Computed values

According to r²SCAN, TlBa₂TeO₆ (space group R-3, no. 148) has a width of the transparency window above the lowest plasmon of 0.76 eV, a bandwidth of hyperbolic dispersion of 0.00 eV, a CIE 1976 a,b chroma of 11, a lightness L* of 48, a redness (a*) of -2 and a CIE 1976 colour parameter b* of 10.

According to DD-r²SCANH with spin-orbit coupling, lithium radium fluoride (LiRaF₃) (space group Pm-3m, no. 221) has a calculated bandgap of 11.53 eV.

According to r²SCAN, NaCo(CO₃)₂ (space group R-3c, no. 167) has an E_form of -1.54 eV/atom.

At the r²SCAN+U, with Yb²⁺ and U = 5 eV level, ytterbium lead hydride (Yb₂PbH₂) (space group I4/mmm, no. 139) (U: 5, valence: 2) shows a position of the highest occupied 4f level (r2SCAN+U) of -0.4 eV.

At the PBE level, intermetallic Li₂ScCuAl₄ (space group P4/mmm, no. 123) shows an E_form of -0.26 eV/atom.

At the DD-r²SCANH level, TiPN₃ (space group Pmc2₁, no. 26) shows a calculated bandgap of 1.95 eV.

At the HSE06 level, CaBrCl (space group Pmn2₁, no. 31) shows a calculated direct band gap of 5.98 eV.

According to PBE, sodium zirconium sulfide (NaZrS₂) (space group P6₃/mmc, no. 194) has an E_form of -1.52 eV/atom.

According to r²SCAN, strontium ruthenium phosphide (SrRu₂P₂) (space group I4/mmm, no. 139) has a volume of 18.4 A^3/atom.

At the r²SCAN level, Na₂Sr(CO₃)₂ (space group R3, no. 146) (remark: without LO-TO splitting) shows an ω_max(Γ) of 1462 cm⁻¹.

At the HSE06 level, ordered Rb₀.₅Li₀.₅Cl (space group P4/nmm, no. 129) shows a calculated direct band gap of 6.71 eV.

At the LDA level, YP2O6F (space group I212121) shows an optical permittivity ε_opt of 2.72, a lowest zone-centre optical mode frequency of 25 cm⁻¹ and an ω_max(Γ) with LO–TO splitting of 1362 cm⁻¹.